Calculated properties

Calculations on Zn8TlAl7As8S8(01-18) surface (R3m, No. 160) with r2SCAN meta-GGA yield a specific surface energy of 0.63 J/m².

With r2SCAN meta-GGA, we obtain for Ba3Ca3IrGa2 (P-62m) a bulk modulus B_0 of 26 GPa.